ordered AlAs0.4Sb0.6 (R-3m), -2% biaxial strain parallel to (11-20) / r²SCAN (remark: doubtful) / strain energy per atom: 5.978 meV atom⁻¹
CoSiY (P4/nmm) / HSE06 (remark: doubtful: it relaxed to a cell whose proportions differ from the given one's by over 8%) / formation energy from the elements: -0.79 eV/atom
HfMgZn (I4mm) / PET-OMat-S (machine-learned potential) / bulk modulus: 72 GPa
Bi4Ga4HgTe (R3m), lattice fixed to that of HgGa4Sb4Te / PBEsol (remark: without LO-TO splitting) / highest optical phonon frequency at Γ: 216 1/cm
BiNbSi (P4/nmm) / PBEsol+SOC / DOS within ~0.2 eV of E_F: 0.297 states/eV per atom
BaGa2O4 (Ama2) / MACE-MPA-0 (machine-learned potential) / formation energy from the elements: -2.37 eV/atom
Cu2SiSeTe2 (Cmc21) / PBEsol / lowest optical phonon frequency at Γ (imaginary shown as negative): 39.61 1/cm / direction-averaged lattice contribution to the thermal conductivity at 300 K: 6.022 W/(m K) / isotropic average of the lattice thermal conductivity tensor at 300 K in the absence of isotopic disorder: 6.144 W/(m K)
Ni2TeY2 (P-6m2), -2% biaxial strain parallel to (0001) / SevenNet-0 (machine-learned potential) / strain energy per atom: 6.660 meV atom⁻¹ / mean biaxial stress (tension positive): -2.378 GPa